DFT results

crystal & symmetry & system & method & remark & result & observed \\
\hline
SbTaO4 & Pnna & substitutional Mo on the Ta site (Mo(Ta)), 1 out of 8 & DD-r2SCANH & doubtful & calculated widest gap near the Fermi level 2.523 eV & undoped SbTaO4 (phase not stated): band gap 3.7 eV (powder) \\
SrNiCuSi & P-6m2 & (11-20) facet, t_film = 8.1 Å & HSE06 hybrid DFT & - & work function 3.4 eV & - \\